cubic Y2O3 (space group Ia-3), Ge on Y's site next to interstitial H, in its lowest form at each charge by DD-r2SCAN (remark: the pair may not be bound; not checked against measurements) → min eig(Pij), elastic dipole tensor, q = -2, EF − E_VBM = 0 (positive for expansion) 5.5 eV, middle of the three eigenvalues of the elastic dipole P, charge state q = -2, Fermi level pinned at the VBM, P > 0 for expansion 11.6 eV, highest principal component of the elastic dipole tensor, P_max (charge state -2, Fermi level at the valence band maximum, positive for expansion of the host) 14.0 eV
cubic Sc2O3 (space group Ia-3), Fe on Sc's site next to a vacancy of Sc, in the lowest form on its migration path by hybrid DFT (HSE06) (remark: a rival form or path lies close; the supercell may bias an open shell's anisotropy; not checked against measurements) → min eig(Pij), elastic dipole tensor, q = -3, EF − E_VBM = 0 (positive for expansion) 4.7 eV, middle of the three eigenvalues of the elastic dipole P, charge state q = -3, Fermi level pinned at the VBM, P > 0 for expansion 5.8 eV, highest principal component of the elastic dipole tensor, P_max (charge state -3, Fermi level at the valence band maximum, positive for expansion of the host) 12.9 eV
monoclinic HfO2 (space group P21/c), F on O's site next to Nb on Hf's site, in its lowest form at each charge by DFT (r2SCAN) (remark: the pair may not be bound; not checked against measurements) → min eig(Pij), elastic dipole tensor, q = +2, EF − E_VBM = 0 (positive for expansion) -10.2 eV, middle of the three eigenvalues of the elastic dipole P, charge state q = +2, Fermi level pinned at the VBM, P > 0 for expansion 0.1 eV, highest principal component of the elastic dipole tensor, P_max (charge state +2, Fermi level at the valence band maximum, positive for expansion of the host) 0.3 eV
CaF2 (space group Fm-3m), Na on Ca's site next to a vacancy of Ca, in the lowest form on its migration path by DFT (PBEsol) (remark: the pair may not be bound; not checked against measurements) → min eig(Pij), elastic dipole tensor, q = -3, EF − E_VBM = 0 (positive for expansion) 13.5 eV, middle of the three eigenvalues of the elastic dipole P, charge state q = -3, Fermi level pinned at the VBM, P > 0 for expansion 13.6 eV, highest principal component of the elastic dipole tensor, P_max (charge state -3, Fermi level at the valence band maximum, positive for expansion of the host) 13.6 eV
4H-SiC, B-for-C substitution paired with a vanadium-for-Si substitution, ground-state structure at each charge state q by DFT (r2SCAN) (remark: not checked against measurements) → algebraically smallest eigenvalue of Pij, the elastic dipole tensor, in the 0 charge state (positive if the crystal expands) 2.5 eV, P2 (q = 0), elastic dipole tensor eigenvalue with P1 ≤ P2 ≤ P3 (positive for expansion) 12.0 eV, largest eigenvalue of the defect force-dipole tensor at charge 0 (positive when the defect expands the lattice) 12.0 eV
bixbyite In2O3 (space group Ia-3), Si on In's site next to Si on In's site, in its lowest form at each charge by hybrid DFT (HSE06) (remark: not checked against measurements) → min eig(Pij), elastic dipole tensor, q = +2, EF − E_VBM = 0 (positive for expansion) -25.8 eV, middle of the three eigenvalues of the elastic dipole P, charge state q = +2, Fermi level pinned at the VBM, P > 0 for expansion -19.5 eV, highest principal component of the elastic dipole tensor, P_max (charge state +2, Fermi level at the valence band maximum, positive for expansion of the host) -11.2 eV
beta-Ga2O3 (space group C2/m), Fe-Li pair (Fe_Ga–Li_i), ground-state structure at each charge state q by hybrid DFT (HSE06) (remark: the supercell may bias an open shell's anisotropy; not checked against measurements) → algebraically smallest eigenvalue of Pij, the elastic dipole tensor, in the 0 charge state (positive if the crystal expands) 5.0 eV, P2 (q = 0), elastic dipole tensor eigenvalue with P1 ≤ P2 ≤ P3 (positive for expansion) 10.0 eV, largest eigenvalue of the defect force-dipole tensor at charge 0 (positive when the defect expands the lattice) 15.1 eV
alpha-Al2O3, Si-Zn pair (Si_Al–Zn_Al), ground-state structure at each charge state q by DD-r2SCAN (remark: the pair may not be bound; not checked against measurements) → min eig(Pij), elastic dipole tensor, q = -2, EF − E_VBM = 0 (positive for expansion) 9.2 eV, middle of the three eigenvalues of the elastic dipole P, charge state q = -2, Fermi level pinned at the VBM, P > 0 for expansion 32.4 eV, highest principal component of the elastic dipole tensor, P_max (charge state -2, Fermi level at the valence band maximum, positive for expansion of the host) 36.0 eV
cubic C (space group Fd-3m), Be-Ge pair (Be_C–Ge_C), ground-state structure at each charge state q by DFT (r2SCAN) → algebraically smallest eigenvalue of Pij, the elastic dipole tensor, in the 0 charge state (positive if the crystal expands) 8.0 eV, P2 (q = 0), elastic dipole tensor eigenvalue with P1 ≤ P2 ≤ P3 (positive for expansion) 43.7 eV, largest eigenvalue of the defect force-dipole tensor at charge 0 (positive when the defect expands the lattice) 43.7 eV
zinc-blende InP (space group F-43m), N-P pair (N_P–P_In), ground-state structure at each charge state q by hybrid DFT (HSE06) → algebraically smallest eigenvalue of Pij, the elastic dipole tensor, in the 0 charge state (positive if the crystal expands) -18.4 eV, P2 (q = 0), elastic dipole tensor eigenvalue with P1 ≤ P2 ≤ P3 (positive for expansion) -18.4 eV, largest eigenvalue of the defect force-dipole tensor at charge 0 (positive when the defect expands the lattice) 1.1 eV
B3 AlAs, Ni-for-Al substitution (Ni_Al), ground-state structure at each charge state q by hybrid DFT (HSE06) (remark: not checked against measurements) → min eig(Pij), elastic dipole tensor, q = -2, EF − E_VBM = 0 (positive for expansion) -2.1 eV, middle of the three eigenvalues of the elastic dipole P, charge state q = -2, Fermi level pinned at the VBM, P > 0 for expansion 0.0 eV, highest principal component of the elastic dipole tensor, P_max (charge state -2, Fermi level at the valence band maximum, positive for expansion of the host) 0.0 eV
diamond cubic Si, Au substitutional paired with vanadium at an interstitial site, ground-state structure at each charge state q by DFT (r2SCAN) → min eig(Pij), elastic dipole tensor, q = -1, EF − E_VBM = 0 (positive for expansion) 2.4 eV, middle of the three eigenvalues of the elastic dipole P, charge state q = -1, Fermi level pinned at the VBM, P > 0 for expansion 2.4 eV, highest principal component of the elastic dipole tensor, P_max (charge state -1, Fermi level at the valence band maximum, positive for expansion of the host) 9.9 eV
zinc-blende GaSb (space group F-43m), Zn on Ga's site next to interstitial H, in its lowest form at each charge by DFT (r2SCAN) (remark: not checked against measurements) → algebraically smallest eigenvalue of Pij, the elastic dipole tensor, in the 0 charge state (positive if the crystal expands) 3.2 eV, P2 (q = 0), elastic dipole tensor eigenvalue with P1 ≤ P2 ≤ P3 (positive for expansion) 3.2 eV, largest eigenvalue of the defect force-dipole tensor at charge 0 (positive when the defect expands the lattice) 4.4 eV
wurtzite GaN (space group P63mc), Sn-vacancy pair (Sn_Ga–V_N), ground-state structure at each charge state q by hybrid DFT (HSE06) (remark: not checked against measurements) → min eig(Pij), elastic dipole tensor, q = +1, EF − E_VBM = 0 (positive for expansion) 1.9 eV, middle of the three eigenvalues of the elastic dipole P, charge state q = +1, Fermi level pinned at the VBM, P > 0 for expansion 5.1 eV, highest principal component of the elastic dipole tensor, P_max (charge state +1, Fermi level at the valence band maximum, positive for expansion of the host) 11.6 eV
α-quartz SiO2 (space group P3221), Ga-H pair (Ga_Si–H_i), ground-state structure at each charge state q by DD-r2SCAN (remark: not checked against measurements) → algebraically smallest eigenvalue of Pij, the elastic dipole tensor, in the 0 charge state (positive if the crystal expands) 0.8 eV, P2 (q = 0), elastic dipole tensor eigenvalue with P1 ≤ P2 ≤ P3 (positive for expansion) 1.4 eV, largest eigenvalue of the defect force-dipole tensor at charge 0 (positive when the defect expands the lattice) 5.0 eV
rhombohedral AlLaO3, Sb at an interstitial site (Sb_i), at the global minimum of its migration energy profile by hybrid DFT (HSE06) (remark: rough, as the host's stress is far from linear; a rival form or path lies close; not checked against measurements) → min eig(Pij), elastic dipole tensor, q = +3, EF − E_VBM = 0 (positive for expansion) 32.5 eV, middle of the three eigenvalues of the elastic dipole P, charge state q = +3, Fermi level pinned at the VBM, P > 0 for expansion 34.2 eV, highest principal component of the elastic dipole tensor, P_max (charge state +3, Fermi level at the valence band maximum, positive for expansion of the host) 59.1 eV
zinc-blende BAs, substitutional Cu on the B site, charge-state-specific ground-state geometry by hybrid DFT (HSE06) (remark: the spin is unsure; not checked against measurements) → algebraically smallest eigenvalue of Pij, the elastic dipole tensor, in the 0 charge state (positive if the crystal expands) 7.0 eV, P2 (q = 0), elastic dipole tensor eigenvalue with P1 ≤ P2 ≤ P3 (positive for expansion) 7.7 eV, largest eigenvalue of the defect force-dipole tensor at charge 0 (positive when the defect expands the lattice) 16.6 eV
wurtzite AlN, C-Hf pair (C_N–Hf_Al), ground-state structure at each charge state q by DD-r2SCAN (remark: not checked against measurements) → min eig(Pij), elastic dipole tensor, q = -1, EF − E_VBM = 0 (positive for expansion) 8.5 eV, middle of the three eigenvalues of the elastic dipole P, charge state q = -1, Fermi level pinned at the VBM, P > 0 for expansion 24.0 eV, highest principal component of the elastic dipole tensor, P_max (charge state -1, Fermi level at the valence band maximum, positive for expansion of the host) 25.2 eV
zircon-type HfSiO4, Fe at an interstitial site (Fe_i), at the global minimum of its migration energy profile by DFT (r2SCAN) (remark: the supercell may bias an open shell's anisotropy; not checked against measurements) → algebraically smallest eigenvalue of Pij, the elastic dipole tensor, in the 0 charge state (positive if the crystal expands) 9.2 eV, P2 (q = 0), elastic dipole tensor eigenvalue with P1 ≤ P2 ≤ P3 (positive for expansion) 10.8 eV, largest eigenvalue of the defect force-dipole tensor at charge 0 (positive when the defect expands the lattice) 13.1 eV
m-ZrO2, Cl-F pair (Cl_O–F_i), ground-state structure at each charge state q by DD-r2SCAN (remark: not checked against measurements) → min eig(Pij), elastic dipole tensor, q = +2, EF − E_VBM = 0 (positive for expansion) 8.8 eV, middle of the three eigenvalues of the elastic dipole P, charge state q = +2, Fermi level pinned at the VBM, P > 0 for expansion 17.2 eV, highest principal component of the elastic dipole tensor, P_max (charge state +2, Fermi level at the valence band maximum, positive for expansion of the host) 29.1 eV
diamond-cubic Ge, Al-As pair (Al_Ge–As_Ge), ground-state structure at each charge state q by DD-r2SCAN → algebraically smallest eigenvalue of Pij, the elastic dipole tensor, in the 0 charge state (positive if the crystal expands) 0.9 eV, P2 (q = 0), elastic dipole tensor eigenvalue with P1 ≤ P2 ≤ P3 (positive for expansion) 1.5 eV, largest eigenvalue of the defect force-dipole tensor at charge 0 (positive when the defect expands the lattice) 1.5 eV
wurtzite ZnO, In-vacancy pair (In_Zn–V_O), ground-state structure at each charge state q by DD-r2SCAN (remark: not checked against measurements) → min eig(Pij), elastic dipole tensor, q = +1, EF − E_VBM = 0 (positive for expansion) 2.2 eV, middle of the three eigenvalues of the elastic dipole P, charge state q = +1, Fermi level pinned at the VBM, P > 0 for expansion 2.9 eV, highest principal component of the elastic dipole tensor, P_max (charge state +1, Fermi level at the valence band maximum, positive for expansion of the host) 3.3 eV
zinc-blende ZnS, Na-H pair (Na_Zn–H_i), ground-state structure at each charge state q by DD-r2SCAN (remark: the pair may not be bound; not checked against measurements) → min eig(Pij), elastic dipole tensor, q = -2, EF − E_VBM = 0 (positive for expansion) 7.3 eV, middle of the three eigenvalues of the elastic dipole P, charge state q = -2, Fermi level pinned at the VBM, P > 0 for expansion 7.4 eV, highest principal component of the elastic dipole tensor, P_max (charge state -2, Fermi level at the valence band maximum, positive for expansion of the host) 9.4 eV
CuAu-I ordered GaInAs2, Pt at an interstitial site (Pt_i), ordered phase of the alloy, lowest-energy point on the hopping path by hybrid DFT (HSE06) (remark: a rival form or path lies close; not checked against measurements) → algebraically smallest eigenvalue of Pij, the elastic dipole tensor, in the 0 charge state (positive if the crystal expands) 5.6 eV, P2 (q = 0), elastic dipole tensor eigenvalue with P1 ≤ P2 ≤ P3 (positive for expansion) 7.6 eV, largest eigenvalue of the defect force-dipole tensor at charge 0 (positive when the defect expands the lattice) 9.5 eV
zircon-type ZrSiO4, P-P pair (P_Si–P_Si), ground-state structure at each charge state q by DD-r2SCAN (remark: the pair may not be bound; not checked against measurements) → min eig(Pij), elastic dipole tensor, q = -2, EF − E_VBM = 0 (positive for expansion) 10.2 eV, middle of the three eigenvalues of the elastic dipole P, charge state q = -2, Fermi level pinned at the VBM, P > 0 for expansion 12.6 eV, highest principal component of the elastic dipole tensor, P_max (charge state -2, Fermi level at the valence band maximum, positive for expansion of the host) 28.5 eV
α-Ti, Cr-vacancy pair (Cr_Ti–V_Ti), at the global minimum of its migration energy profile by DFT (PBEsol) (remark: a rival form or path lies close; this method missed its lab check) → lowest eigenvalue of the elastic dipole tensor (positive for lattice expansion) -15.1 eV, intermediate principal elastic dipole component (sign convention: positive = expansive) -12.4 eV, largest eigenvalue of the defect force-dipole tensor (positive when the defect expands the lattice) -2.9 eV
beta-Si3N4 (space group P63/m), Fe on Si's site, in its lowest form at each charge by DFT (r2SCAN) (remark: the supercell may bias an open shell's anisotropy; not checked against measurements) → min eig(Pij), elastic dipole tensor, q = -1, EF − E_VBM = 0 (positive for expansion) 9.2 eV, middle of the three eigenvalues of the elastic dipole P, charge state q = -1, Fermi level pinned at the VBM, P > 0 for expansion 13.3 eV, highest principal component of the elastic dipole tensor, P_max (charge state -1, Fermi level at the valence band maximum, positive for expansion of the host) 14.5 eV
ZrHfO4 (space group Pc), W-Y pair (W_Hf–Y_Hf), alloy with ordered site occupancies, energetically preferred defect structure taken separately for each charge by DD-r2SCAN (remark: the supercell may bias an open shell's anisotropy; not checked against measurements) → algebraically smallest eigenvalue of Pij, the elastic dipole tensor, in the 0 charge state (positive if the crystal expands) 1.3 eV, P2 (q = 0), elastic dipole tensor eigenvalue with P1 ≤ P2 ≤ P3 (positive for expansion) 4.2 eV, largest eigenvalue of the defect force-dipole tensor at charge 0 (positive when the defect expands the lattice) 5.9 eV
zinc-blende GaP (space group F-43m), N-Zn pair (N_P–Zn_Ga), ground-state structure at each charge state q by DFT (r2SCAN) (remark: not checked against measurements) → min eig(Pij), elastic dipole tensor, q = -1, EF − E_VBM = 0 (positive for expansion) -12.7 eV, middle of the three eigenvalues of the elastic dipole P, charge state q = -1, Fermi level pinned at the VBM, P > 0 for expansion -12.7 eV, highest principal component of the elastic dipole tensor, P_max (charge state -1, Fermi level at the valence band maximum, positive for expansion of the host) -11.5 eV